Calculated properties

HSE06 predicts that AlGaCu2Te4 in I-4, No. 82 has a net spin moment of 0.0 μB per atom. r2SCAN predicts that the (110) surface of Cs4TeO5 in I4, No. 79 has a surface energy of 0.2 J m-2.